First-principles data

crystal	system	functional	remark	result
CH2C(CH)CH2_ads on molybdenum (111)	-	rev-vdW-DF2	this method missed its lab check	formation energy relative to CH4(g) and H2(g) 2.80 eV
CCHCCHCO_ads on rhodium (111)	-	rev-vdW-DF2	this method missed its lab check	formation energy referenced to gas-phase CH4, H2O and H2 5.59 eV
atomic H adsorbed on Al/Ni-terminated NiAl(110) precovered with 6.4 Al(CH3) per nm²	0.94 nm² cell	r2SCAN+rVV10//rev-vdW-DF2	the same calculation in rev-vdW-DF2 missed its lab check on clean surfaces	formation energy relative to H2(g) -0.19 eV; change in E_ads with respect to the pristine surface (positive = less strongly bound) 0.26 eV
SiI adsorbed on Si-terminated NbSi2(10-12)	-	r2SCAN+rVV10//rev-vdW-DF2	the same calculation in rev-vdW-DF2 missed its lab check; a pose with a barely broken bond is lower; some starts fell apart, so it may be short-lived	formation energy referenced to gas-phase SiH4, HI and H2 -1.77 eV
Si monovacancy near the interface between HfO2 and Si(001)	0.3 Å into the Si from interface 1, the upper (001) face of Si against HfO2, at a site bonded to 2 O + 2 Si, Fermi level at the VBM of Si, against Si	HISS	one site in one model; includes a wider rearrangement of the stack; not checked against measurements	defect formation energy E_f for q = 0 3.04 eV
a Mo vacancy near the interface of h-BN on monolayer MoS2	3.1 Å into the monolayer MoS2 from interface 2, at a site bonded to 6 S, Fermi level at the VBM of monolayer MoS2, against bcc Mo	r2SCAN+rVV10	one site in one model; not converged with the cell's size; not checked against measurements	defect formation energy E_f for q = -2 9.73 eV
SiN/RhSi(011) (MnP-type, Si-terminated, axes b < a < c)	-	r2SCAN+rVV10//rev-vdW-DF2	the same calculation in rev-vdW-DF2 missed its lab check	formation energy referenced to gas-phase NH3, SiH4 and H2 0.36 eV
surface-bound CHCHCHCHCCHCHCH on aluminum-terminated θ-CuAl2(001)	-	optB88-vdW//rev-vdW-DF2	the same calculation in rev-vdW-DF2 missed its lab check	formation energy relative to CH4(g) and H2(g) 8.53 eV
O vacancy near the interface of a HfO2 and SiO2 bilayer on Si(001), HfO2 outermost	4.5 Å into the amorphous HfO2 from interface 2, the first interface of SiO2 with HfO2, at a site bonded to 3 Hf, Fermi level at the VBM of Si, against O2 molecules	DFT-HSE06	one site in one model; not converged with the cell's size; a lower structure may be missing; not checked against measurements	defect formation energy E_f for q = +2 3.48 eV
intact O2 molecule in the interstitial space of amorphous In–Ga–Zn oxide (In/Ga/Zn = 1/1/4)	at a site beside a void where it rests at charge 0 as a triplet O2 molecule, with O bonded to Zn at 2.44 Å, and O bonded to no metal, Fermi level at the conduction band minimum, against O2 gas	DFT-r2SCAN	a learned potential made the glass; not checked against measurements, and a related check on crystals missed; without dispersion; one site in one model	E^f (q = 0) 0.58 eV; E^f (q = -1) -0.14 eV; E^f (q = -2) -0.23 eV
surface-bound MoF2 on (001)-oriented, Mo/N-terminated beta-phase Mo2N	-	RPBE//rev-vdW-DF2	the same calculation in rev-vdW-DF2 missed its lab check	formation energy relative to Mo(s), HF(g) and H2(g) -1.15 eV
Mo(CH3NCH2)(N(CH3)2)3 adsorbed on Si-terminated Mo5Si3(110)	-	r2SCAN+rVV10//rev-vdW-DF2	the same calculation in rev-vdW-DF2 missed its lab check	ΔE_form (ref. Mo(s), CH4(g), NH3(g), H2(g)) 7.63 eV
Ir(cyclo[CCH2CH2CHCHCH2CH2CH])(EtCp) adsorbed on Ir(211)	-	RPBE//rev-vdW-DF2	the same calculation in rev-vdW-DF2 missed its lab check	formation energy relative to Ir(s), CH4(g) and H2(g) 15.92 eV
CH3C(CH3)N on the Co/Si-terminated (100) surface of CoSi	-	rev-vdW-DF2	this method missed its lab check	formation energy referenced to gas-phase CH4, NH3 and H2 1.75 eV
a Ge vacancy near the interface of pseudomorphic Si0.75Ge0.25 on Si(001)	0.7 Å into the Si0.75Ge0.25 from interface 1, at a site bonded to 4 Si, Fermi level at the VBM of Si0.75Ge0.25, against Ge	DFT-HSE06	one site in one model; the defect moves or rebonds away from this site; not checked against measurements	defect formation energy E_f for q = -1 4.06 eV
surface-bound CH2C(CH)N on silicon-terminated CoSi2(111)	-	RPBE//rev-vdW-DF2	the same calculation in rev-vdW-DF2 missed its lab check	formation energy referenced to gas-phase CH4, NH3 and H2 4.81 eV